DFT results

MgCd2ZnTe4 (R3m); r²SCAN; directional harmonic mean hole mass ⟨1/m_h*⟩⁻¹ 0.268 mₑ